Computed values

Crystal & System & Functional & Remark & Result \\
\hline
gas-phase reaction Si3H8 + HF → SiH(SiH3)2F + H2 & - & transition-state theory on ωB97M-V//PBE0-D3(BJ) & not checked against measurements; the barrier from the reactants' complex may be much higher & log10 of the reaction frequency per molecule (s⁻¹) in 100 Pa of co-reactant at 200 °C -11.3; log10 of the reaction frequency per molecule (s⁻¹) in 100 Pa of co-reactant at 300 °C -8.8; log10 of the reaction frequency per molecule (s⁻¹) in 100 Pa of co-reactant at 400 °C -7.0 \\
the gas-phase reaction Rh(Me-amd)(CO)2 + H2 → RhH(CO)2 + HMe-amd & Me-amd: N,N'-dimethylacetamidinato & transition-state theory on PBE0-D3(BJ) & not checked against measurements; the saddle lies below the separated products; a lower saddle may have been missed; oxidative addition wasn't searched & log10 of the reaction frequency per molecule (s⁻¹) in 100 Pa of co-reactant at 200 °C -4.1; log10 of the reaction frequency per molecule (s⁻¹) in 100 Pa of co-reactant at 300 °C -2.8; log10 of the reaction frequency per molecule (s⁻¹) in 100 Pa of co-reactant at 400 °C -1.8 \\
gas-phase reaction IrCl(PF3)2 + NH3 → Ir(NH2)(PF3)2 + HCl & - & transition-state theory on ωB97M-V//PBE0-D3(BJ) & not checked against measurements; the saddle lies below the separated products; the barrier from the reactants' complex may be much higher & log10 of the reaction frequency per molecule (s⁻¹) in 100 Pa of co-reactant at 200 °C -3.6; log10 of the reaction frequency per molecule (s⁻¹) in 100 Pa of co-reactant at 300 °C -2.5; log10 of the reaction frequency per molecule (s⁻¹) in 100 Pa of co-reactant at 400 °C -1.7 \\
the gas-phase reaction RhCp(CO)2 + H2 → RhH(CO)2 + CpH & - & transition-state theory on PBE0-D3(BJ) & not checked against measurements; the saddle lies below the separated products; oxidative addition wasn't searched & log10 of the reaction frequency per molecule (s⁻¹) in 100 Pa of co-reactant at 200 °C -10.8; log10 of the reaction frequency per molecule (s⁻¹) in 100 Pa of co-reactant at 300 °C -8.2; log10 of the reaction frequency per molecule (s⁻¹) in 100 Pa of co-reactant at 400 °C -6.4 \\
gas-phase reaction TiCp(OMe)3 + H2 → TiCpH(OMe)2 + MeOH & - & transition-state theory on PBE0-D3(BJ) & not checked against measurements & log10 of the reaction frequency per molecule (s⁻¹) in 100 Pa of co-reactant at 200 °C -11.8; log10 of the reaction frequency per molecule (s⁻¹) in 100 Pa of co-reactant at 300 °C -9.1; log10 of the reaction frequency per molecule (s⁻¹) in 100 Pa of co-reactant at 400 °C -7.3 \\
gas-phase reaction Ru(EtCp)(dmpd) + NH3 → Ru(EtCp)(NH2) + Hdmpd & dmpd: 2,4-dimethylpentadienyl & transition-state theory on r²SCAN-D4//PBE0-D3(BJ) & not checked against measurements; the saddle lies below the separated products; the barrier from the reactants' complex may be much higher & log10 of the reaction frequency per molecule (s⁻¹) in 100 Pa of co-reactant at 200 °C -12.5; log10 of the reaction frequency per molecule (s⁻¹) in 100 Pa of co-reactant at 300 °C -8.5; log10 of the reaction frequency per molecule (s⁻¹) in 100 Pa of co-reactant at 400 °C -5.7 \\
the gas-phase reaction SiHMe(OEt)2 + H2O → SiHMe(OH)(OEt) + EtOH & - & transition-state theory on ωB97M-V//PBE0-D3(BJ) & not checked against measurements; the barrier from the reactants' complex may be much higher & log10 of the reaction frequency per molecule (s⁻¹) in 100 Pa of co-reactant at 200 °C -8.6; log10 of the reaction frequency per molecule (s⁻¹) in 100 Pa of co-reactant at 300 °C -6.8; log10 of the reaction frequency per molecule (s⁻¹) in 100 Pa of co-reactant at 400 °C -5.5 \\
gas-phase reaction Fe(iPr-amd)3 + H2O → Fe(OH)(iPr-amd)2 + HiPr-amd & iPr-amd: N,N'-diisopropylacetamidinato & transition-state theory on PBE0-D3(BJ) & not checked against measurements; a ground state's spin is unsure; the barrier from the reactants' complex may be much higher & log10 of the reaction frequency per molecule (s⁻¹) in 100 Pa of co-reactant at 200 °C -0.9; log10 of the reaction frequency per molecule (s⁻¹) in 100 Pa of co-reactant at 300 °C -0.5; log10 of the reaction frequency per molecule (s⁻¹) in 100 Pa of co-reactant at 400 °C -0.3 \\
gas-phase reaction In(NEt2)3 + H2O → In(NEt2)2(OH) + HNEt2 & - & transition-state theory on PBE0-D3(BJ) & not checked against measurements; the saddle lies below the separated products; the reactants first form a complex; the barrier from the reactants' complex may be much higher; at the collision or kT/h limit & log10 of the reaction frequency per molecule (s⁻¹) in 100 Pa of co-reactant at 200 °C 7.0 \\
the gas-phase reaction SeCl2 + NH3 → SeCl(NH2) + HCl & - & transition-state theory on ωB97M(2)//PBE0-D3(BJ) & not checked against measurements; the barrier from the reactants' complex may be much higher & log10 of the reaction frequency per molecule (s⁻¹) in 100 Pa of co-reactant at 200 °C 0.8; log10 of the reaction frequency per molecule (s⁻¹) in 100 Pa of co-reactant at 300 °C 1.0; log10 of the reaction frequency per molecule (s⁻¹) in 100 Pa of co-reactant at 400 °C 1.3 \\
gas-phase reaction GeH4 + NH3 → GeH3(NH2) + H2 & - & transition-state theory on ωB97M-V//PBE0-D3(BJ) & not checked against measurements; the barrier from the reactants' complex may be much higher & log10 of the reaction frequency per molecule (s⁻¹) in 100 Pa of co-reactant at 200 °C -20.0; log10 of the reaction frequency per molecule (s⁻¹) in 100 Pa of co-reactant at 300 °C -15.8; log10 of the reaction frequency per molecule (s⁻¹) in 100 Pa of co-reactant at 400 °C -12.9 \\
gas-phase reaction Si(OMe)4 + H2S → Si(OMe)3(SH) + MeOH & - & transition-state theory on ωB97M(2)//PBE0-D3(BJ) & not checked against measurements; the barrier from the reactants' complex may be much higher & log10 of the reaction frequency per molecule (s⁻¹) in 100 Pa of co-reactant at 200 °C -12.8; log10 of the reaction frequency per molecule (s⁻¹) in 100 Pa of co-reactant at 300 °C -10.2; log10 of the reaction frequency per molecule (s⁻¹) in 100 Pa of co-reactant at 400 °C -8.3 \\
gas-phase reaction B(OtBu)3 + H2O → B(OH)(OtBu)2 + tBuOH & - & transition-state theory on ωB97M(2)//PBE0-D3(BJ) & not checked against measurements; the barrier from the reactants' complex may be much higher & log10 of the reaction frequency per molecule (s⁻¹) in 100 Pa of co-reactant at 200 °C -9.0; log10 of the reaction frequency per molecule (s⁻¹) in 100 Pa of co-reactant at 300 °C -7.0; log10 of the reaction frequency per molecule (s⁻¹) in 100 Pa of co-reactant at 400 °C -5.6 \\
gas-phase reaction Rh(hfac)(CO)2 + H2 → RhH(CO)2 + Hhfac & hfac: hexafluoroacetylacetonato & transition-state theory on r²SCAN-D4//PBE0-D3(BJ) & not checked against measurements; the saddle lies below the separated products; oxidative addition wasn't searched & log10 of the reaction frequency per molecule (s⁻¹) in 100 Pa of co-reactant at 200 °C -7.5; log10 of the reaction frequency per molecule (s⁻¹) in 100 Pa of co-reactant at 300 °C -4.5; log10 of the reaction frequency per molecule (s⁻¹) in 100 Pa of co-reactant at 400 °C -3.1 \\
the gas-phase reaction Y(OEt)3 + NH3 → Y(NH2)(OEt)2 + EtOH & - & transition-state theory on CCSD(T)//PBE0-D3(BJ) & not checked against measurements; the saddle lies below the separated products; the reactants first form a complex; the barrier from the reactants' complex may be much higher & log10 of the reaction frequency per molecule (s⁻¹) in 100 Pa of co-reactant at 200 °C -1.0; log10 of the reaction frequency per molecule (s⁻¹) in 100 Pa of co-reactant at 300 °C 0.6; log10 of the reaction frequency per molecule (s⁻¹) in 100 Pa of co-reactant at 400 °C 1.8 \\
gas-phase reaction MoI4 + SiH4 → MoHI3 + SiH3I & - & transition-state theory on CCSD(T)//PBE0-D3(BJ) & not checked against measurements; oxidative addition wasn't searched & log10 of the reaction frequency per molecule (s⁻¹) in 100 Pa of co-reactant at 200 °C -6.7; log10 of the reaction frequency per molecule (s⁻¹) in 100 Pa of co-reactant at 300 °C -5.0; log10 of the reaction frequency per molecule (s⁻¹) in 100 Pa of co-reactant at 400 °C -3.8 \\